Calculated properties

- suspended 5-cation-layer-thick membrane cut parallel to the (110) plane of polar orthorhombic HfO2 (Pmn2_1), Miller indices based on a 3.4 × 5.1 × 3.8 Å unit cell, relaxed in-plane lattice constants, areas taken before relaxation, unpassivated: r2SCAN+rVV10 (remark: not checked against measurements; the film left that phase as it relaxed, and what it became depends on the search) mean d(M–O_3c) at the surface 2.17 Å, average Bader charge of surface O_3c -1.34 e, mean d(M–O_4c) at the surface 2.17 Å, average Bader charge of surface O_4c -1.34 e
- substrate-free ZrO2 film with a thickness of 5 cation layers, cut parallel to the (111) plane of the polar Pca21 crystal, polar direction c, surface excess of 4 O per 46 Å² on each side, as peroxo species: r2SCAN+rVV10 (remark: not checked against measurements) mean M–(μ_3-O) bond distance on the face with negative bound charge 2.09 Å, mean Bader charge on O atoms coordinated to 3 cations on the negatively poled surface -1.31 e, mean M–(μ_4-O) bond distance on the face with negative bound charge 2.22 Å, mean Bader charge on O atoms coordinated to 4 cations on the negatively poled surface -1.33 e, mean bond length of peroxide O bound to 2 cations (at the polarization's negative face) 2.20 Å, mean Bader charge of peroxide O bound to 2 cations (at the polarization's negative face) -0.63 e